Simulation summary

P-3m1 La2O3(0001) on Fd-3m Si(111), fit 2 by r2SCAN+rVV10 → shortest nearest-neighbor distance across the interface 1.70 Å
rhombohedral NaScO₂(101̄4) covered by cubic NiAl(110) by r2SCAN+rVV10 (remark: this method failed a lab check: work of separation) → work of separation (WoS) 0.853 J m⁻²
rock-salt MgO(100)/spinel ZnRh₂O₄(100) by r2SCAN+rVV10 with HSE06 band edges → valence band offset Ev(MgO) − Ev(ZnRh₂O₄) -0.310 eV, conduction band offset Ec(MgO) − Ec(ZnRh₂O₄) 3.45 eV
Nb3N2 (P63/mmc) by r2SCAN+rVV10 → density 8.22 g/cm³, decomposition energy ΔEd (compound minus competing phases) 170 meV/atom, atomization energy per atom 7.04 eV/atom, total density of states (TDOS) at EF 0.27 per eV per atom
4H-SiC with an amorphous Al₀.₆Zr₀.₄O₁.₀₃N₀.₄₄ overlayer by dielectric-dependent PBE0 (remark: a learned potential made the glass) → calculated energy gap of the insulator 4.88 eV
Ta₂Nb₄SnC₂P₃ (No. 187), partner: Cu(111) by r²SCAN → W_adh with Cu(111) (DFT, r²SCAN) 3.78 J m⁻², r2SCAN wetting ratio with Cu(111) 1.20
Zr₂Ta₂GeB₆ (No. 187) by r²SCAN → E_f -0.83 eV/atom
cubic Lu₂O₃(110)/cubic PbSe(110) by r2SCAN+rVV10 with HSE06 band edges → valence band offset Ev(Lu₂O₃) − Ev(PbSe) -2.52 eV, conduction band offset Ec(Lu₂O₃) − Ec(PbSe) 2.89 eV
Zr9O10 (Amm2) by HSE → calculated smallest direct band-gap energy Eg,dir 0.74 eV
Zr on Ge(110) by r²SCAN → interfacial energy σ -1.68 J m⁻²
monolayer MoS2 on Bi(01-12) by r2SCAN+rVV10 with HSE06 band edges (remark: this method failed a lab check: a barrier's change between two contacts, against spectra) → Schottky barrier to the conduction band 0.372 eV, Schottky barrier to the valence band 1.71 eV
PdTe₂ contact to 1L antimonene by r2SCAN+rVV10 with HSE06 band edges (remark: this method failed a lab check: a barrier's change between two contacts, against spectra) → Schottky barrier to the conduction band 0.906 eV, Schottky barrier to the valence band 0.564 eV
hexagonal YCu₅(0001) covered by hexagonal Ru(0001), fit 3 by r2SCAN+rVV10 → work of separation (WoS) 4.01 J m⁻², shortest nearest-neighbor distance across the interface 2.40 Å, Φ(Ru) − Φ(YCu₅) 0.910 eV
rhombohedral AlF₃(101̄1)/orthorhombic Ge₂ON₂(110), fit 2 by r2SCAN+rVV10 with HSE06 band edges → valence band offset Ev(AlF₃) − Ev(Ge₂ON₂) -3.22 eV, conduction band offset Ec(AlF₃) − Ec(Ge₂ON₂) 3.07 eV
P42/mnm IrO2(100) on P4/mbm Mo3B2(110), fit 3 by r2SCAN+rVV10 → work of separation (WoS) 5.09 J m⁻², shortest nearest-neighbor distance across the interface 1.93 Å, Φ(IrO₂) − Φ(Mo₃B₂) 1.27 eV
Ta₃CoB₅ (No. 38) by r²SCAN → E_f -0.63 eV/atom
I41md TaAs(103) on Fm-3m CdF2(110), fit 3 by r2SCAN+rVV10 → shortest nearest-neighbor distance across the interface 2.03 Å, interface dipole (ID) 0.949 eV
Fm-3m TiN(100) on F-43m BN(100), fit 2 by r2SCAN+rVV10 with HSE06 band edges (remark: this method failed a lab check: a barrier's change between two metals on one substrate) → Schottky barrier to the conduction band 2.41 eV, Schottky barrier to the valence band 3.38 eV
Im-3m Mo(100) on Pm-3m Pd3Sn(100) by r2SCAN+rVV10 → work of separation (WoS) 4.02 J m⁻², shortest nearest-neighbor distance across the interface 2.51 Å, Φ(Mo) − Φ(Pd₃Sn) -0.988 eV
SiO₂(001) [I4̄2d] covered by cubic NaF(100), fit 2 by r2SCAN+rVV10 → shortest nearest-neighbor distance across the interface 1.61 Å
F-43m GaAs(110) on P2/c GdTaO4(001) by r2SCAN+rVV10 → work of separation (WoS) 0.601 J m⁻², shortest nearest-neighbor distance across the interface 1.94 Å, interface dipole (ID) 0.507 eV
fluorite-type HgF₂(110) covered by Heusler Co₂FeSi(110) by r2SCAN+rVV10 → shortest nearest-neighbor distance across the interface 1.70 Å, interface dipole (ID) -0.535 eV
Fm-3m Ag(100) on Pm-3m KTaO3(100) by r2SCAN+rVV10 (remark: this method failed a lab check: work of separation) → work of separation (WoS) 0.386 J m⁻²
Sn₀.₀₆₂₅Ge₀.₉₃₇₅/Ge heterojunction on Ge(001) by HSE06+SOC → conduction band offset Ec(Ge) − Ec(Ge₀.₉₃₇₅Sn₀.₀₆₂₅) 0.0447 eV, valence band offset Ev(Ge₀.₉₃₇₅Sn₀.₀₆₂₅) − Ev(Ge) 0.126 eV, calculated band gap of Sn0.0625Ge0.9375 0.546 eV, calculated band gap of Ge 0.716 eV
Fm-3m BaF2(110) on Fm-3m KCl(110), fit 2 by r2SCAN+rVV10 with HSE06 band edges → valence band offset Ev(BaF₂) − Ev(KCl) -2.03 eV, conduction band offset Ec(BaF₂) − Ec(KCl) 0.216 eV
trigonal Nd₂O₂Se(0001) covered by fluorite ThO₂(111) by r2SCAN+rVV10 → work of separation (WoS) 2.41 J m⁻², shortest nearest-neighbor distance across the interface 2.34 Å, interface dipole (ID) 0.380 eV
tetragonal BaWO₄(001)/rock-salt NiO(100) by r2SCAN+rVV10 with HSE06 band edges → valence band offset Ev(BaWO₄) − Ev(NiO) -2.26 eV, conduction band offset Ec(BaWO₄) − Ec(NiO) -0.676 eV
BaCdAsF (P4/nmm) by an estimate of the branch point (r2SCAN+rVV10) → branch-point energy relative to the valence band maximum -0.08 eV
tetragonal Zr₃GeO₈(001) covered by monoclinic TaON(100) by r2SCAN+rVV10 → work of separation (WoS) 3.01 J m⁻², shortest nearest-neighbor distance across the interface 1.97 Å, interface dipole (ID) 0.150 eV
cubic LaSn₃(100)/cubic KBr(100) Schottky contact by r2SCAN+rVV10 with HSE06 band edges (remark: this method failed a lab check: a barrier's change between two metals on one substrate) → Schottky barrier to the conduction band 1.07 eV, Schottky barrier to the valence band 4.45 eV
cubic SrO(100) covered by cubic VH₂(111) by r2SCAN+rVV10 (remark: this method failed a lab check: work of separation) → work of separation (WoS) 0.662 J m⁻²
Pa2HfSiN2 (I-4m2) by r²SCAN → E_f -1.44 eV/atom